{"formula": "monoclinic Cd3Ga2O8Sn", "sg": "Cm", "case": "+2% (100) biaxial strain", "xc": "PBE", "remark": "doubtful", "directional harmonic mean hole mass ⟨1/mh*⟩⁻¹ [mₑ]": 5.491}
{"formula": "monoclinic ordered CdTe0.5Se0.5", "sg": "Cm", "case": "uniaxial [010] strain of -3%", "xc": "r²SCAN+D3(BJ)", "directional harmonic mean hole mass ⟨1/mh*⟩⁻¹ [mₑ]": 0.241}
{"formula": "monoclinic Ge4HfN8Si", "sg": "C2/m", "case": "uniaxial [001] strain of -2.25%", "xc": "GLLB-SC", "directional harmonic mean hole mass ⟨1/mh*⟩⁻¹ [mₑ]": 0.524}
{"formula": "monoclinic CaLa2O6Ti", "sg": "P21/c", "case": "uniaxial [010] strain of +0.75%", "xc": "PBEsol", "remark": "doubtful", "directional harmonic mean hole mass ⟨1/mh*⟩⁻¹ [mₑ]": 2.961}
{"formula": "rhombohedral ordered In0.5GaAl0.5O3", "sg": "R3", "xc": "r2SCAN", "remark": "doubtful", "directional harmonic mean hole mass ⟨1/mh*⟩⁻¹ [mₑ]": 1.613}
{"formula": "rhombohedral MgGeO3 (magnesium metagermanate)", "sg": "R32", "case": "-1.6% (11-20) biaxial strain", "xc": "r2SCAN", "remark": "doubtful", "directional harmonic mean hole mass ⟨1/mh*⟩⁻¹ [mₑ]": 2.407}
{"formula": "orthorhombic ordered W0.25Mo0.75Te2", "sg": "Imm2", "case": "uniaxial [001] strain of +0.75%", "xc": "LDA", "directional harmonic mean hole mass ⟨1/mh*⟩⁻¹ [mₑ]": 1.327}
{"formula": "SnSi5Ge6", "sg": "Pm", "case": "+1.6% uniaxial strain along [100]", "xc": "GFN1-xTB (tight binding)", "remark": "doubtful: the gap is so narrow that the bands may be inverted", "directional harmonic mean hole mass ⟨1/mh*⟩⁻¹ [mₑ]": 0.153}
{"formula": "rhombohedral CuF4Sc", "sg": "R-3m", "xc": "PBEsol", "remark": "doubtful", "directional harmonic mean hole mass ⟨1/mh*⟩⁻¹ [mₑ]": 4.667}
{"formula": "SnGeSiO6", "sg": "P2", "xc": "PBEsol", "remark": "doubtful", "directional harmonic mean hole mass ⟨1/mh*⟩⁻¹ [mₑ]": 2.391}
{"formula": "monoclinic Al4Ga3N8Y", "sg": "Cm", "xc": "PBEsol", "directional harmonic mean hole mass ⟨1/mh*⟩⁻¹ [mₑ]": 3.158}
{"formula": "monoclinic ordered Ge0.25Si0.75O2", "sg": "C2/m", "case": "+1% (001) biaxial strain", "xc": "PBEsol", "directional harmonic mean hole mass ⟨1/mh*⟩⁻¹ [mₑ]": 1.261, "elastic strain energy [meV atom⁻¹]": 2.634, "avg. in-plane stress (+ = tension) [GPa]": 5.220}
{"formula": "ordered Ge0.5Sn0.5Se2", "case": "2D sheet, in-plane εxx = εyy = +1.6%", "xc": "PBE", "directional harmonic mean hole mass ⟨1/mh*⟩⁻¹ [mₑ]": 0.388, "elastic strain energy [meV atom⁻¹]": 4.970, "average in-plane stress σ2D (+ tensile, − compressive) [N/m]": 1.206}
{"formula": "monoclinic ordered Hf0.5Zr0.5O2", "sg": "Pc", "xc": "PBE", "remark": "doubtful", "directional harmonic mean hole mass ⟨1/mh*⟩⁻¹ [mₑ]": 2.474}
{"formula": "rhombohedral ordered Ge0.125Si0.875", "sg": "R3m", "case": "ε_biax = -2.25% in the (0001) plane, all other strains zero", "xc": "GFN1-xTB (tight binding)", "directional harmonic mean hole mass ⟨1/mh*⟩⁻¹ [mₑ]": 0.291, "elastic strain energy [meV atom⁻¹]": 15.47, "avg. in-plane stress (+ = tension) [GPa]": -5.263}
{"formula": "trigonal BiGe2SbTe5", "sg": "P3m1", "xc": "PBEsol", "directional harmonic mean hole mass ⟨1/mh*⟩⁻¹ [mₑ]": 0.057}
{"formula": "MgSnBr6", "case": "sheet", "xc": "LDA+U", "directional harmonic mean hole mass ⟨1/mh*⟩⁻¹ [mₑ]": 0.939}
{"formula": "Ga5AlSb6", "sg": "P3m1", "case": "at 4.5 GPa", "xc": "r²SCAN+rVV10", "directional harmonic mean hole mass ⟨1/mh*⟩⁻¹ [mₑ]": 0.114}
{"formula": "Li4TeSeO8", "sg": "Amm2", "case": "-1.5% biaxial strain in the (001) plane", "xc": "PBEsol", "remark": "doubtful", "directional harmonic mean hole mass ⟨1/mh*⟩⁻¹ [mₑ]": 2.246}
{"formula": "tetragonal Al2CaHfO6", "sg": "P4/mmm", "xc": "LDA (VWN)", "directional harmonic mean hole mass ⟨1/mh*⟩⁻¹ [mₑ]": 0.796}
{"formula": "monoclinic B3Ga2N3P2", "sg": "Cm", "xc": "PBE", "directional harmonic mean hole mass ⟨1/mh*⟩⁻¹ [mₑ]": 0.366}
{"formula": "monoclinic CO8Si2Sn", "sg": "C2", "xc": "PBE+D3(BJ)", "directional harmonic mean hole mass ⟨1/mh*⟩⁻¹ [mₑ]": 3.279}
{"formula": "orthorhombic O7TaY3", "sg": "C2221", "case": "uniaxial [010] strain of +1%", "xc": "PBEsol", "directional harmonic mean hole mass ⟨1/mh*⟩⁻¹ [mₑ]": 1.832, "elastic strain energy [meV atom⁻¹]": 0.906, "σ_uniaxial (tensile > 0) [GPa]": 2.400}
{"formula": "rhombohedral BiCsF4", "sg": "R-3m", "xc": "LDA", "directional harmonic mean hole mass ⟨1/mh*⟩⁻¹ [mₑ]": 1.677}
{"formula": "monoclinic ordered Hf0.25Zr0.5Ti0.25O2", "sg": "Pm", "xc": "PBE+U", "directional harmonic mean hole mass ⟨1/mh*⟩⁻¹ [mₑ]": 2.829}
{"formula": "trigonal K1.5Na0.5SeO4", "case": "uniaxial [1-100] strain of +1.5%", "xc": "SCAN", "remark": "doubtful", "directional harmonic mean hole mass ⟨1/mh*⟩⁻¹ [mₑ]": 5.948}
{"formula": "brownmillerite In2O5Sr2", "sg": "Ima2", "case": "uniaxial [100] strain of +1.6%", "xc": "r2SCAN", "remark": "doubtful", "directional harmonic mean hole mass ⟨1/mh*⟩⁻¹ [mₑ]": 0.729}
{"formula": "trigonal BeSeTeZn", "sg": "P3m1", "xc": "PBE+D3(BJ)", "directional harmonic mean hole mass ⟨1/mh*⟩⁻¹ [mₑ]": 0.334}
{"formula": "tetragonal AlLuN4Sc2", "sg": "I-4m2", "xc": "revTPSS", "remark": "doubtful: the gap is so narrow that the bands may be inverted", "directional harmonic mean hole mass ⟨1/mh*⟩⁻¹ [mₑ]": 0.267}
{"formula": "monoclinic ordered MoSeTe0.25S0.75", "sg": "Cm", "case": "uniaxial [100] strain of +2%", "xc": "PBE+D3(BJ)", "directional harmonic mean hole mass ⟨1/mh*⟩⁻¹ [mₑ]": 1.093, "elastic strain energy [meV atom⁻¹]": 1.293, "σ_uniaxial (tensile > 0) [GPa]": 0.984}
{"formula": "trigonal S2Se3TeZn6", "sg": "P3m1", "case": "+1.5% shear, axes [0001] and [1-100]", "xc": "PBE+D3(BJ)+U", "directional harmonic mean hole mass ⟨1/mh*⟩⁻¹ [mₑ]": 0.320}
{"formula": "orthorhombic Al2InN4Y", "sg": "Pmm2", "xc": "PBE", "directional harmonic mean hole mass ⟨1/mh*⟩⁻¹ [mₑ]": 0.215}